DFT results

Q: What does r²SCAN give for CuGeO₃ (P2/m)?
A: The lead of the lowest order, collinear or not, over parallel spins is 4 meV per magnetic atom.

Task: estimate the HSE result for Sr₃Ta₂O₈ (R3̄m).
Answer: calculated least direct gap 5.74 eV, density 6.05 g/cm³ and energy above competing phases 86 meV/atom

Q: What does r2SCAN+U give for Ti2F5 (C2/c)?
A: The energy of formation is -3.5 eV/atom.

Q: What does r2SCAN+rVV10 give for ThPdSn (F4̄3m)?
A: The density is 9.86 g/cm³, the energy above competing phases is -98 meV/atom and the cohesive energy is 5.70 eV/atom.